First-principles data

Compound  Symmetry  System  Functional  Linear absorption coefficient at a wavelength of 589 nm [per μm]  Maximum theoretical power conversion efficiency (PCE) of a solar absorber layer 500 nm thick [%]  IPA optical dielectric constant
Se16O31  P1  gap: HSE06, wavelength: 589, thickness: 500  r2SCAN+rVV10 with independent particles and HSE06's gap  8.39  23.7  4.55
CoGeTeO6  P42nm  gap: HSE06, wavelength: 589, thickness: 500  r2SCAN+U with independent particles and HSE06's gap  0.06  6.5  4.26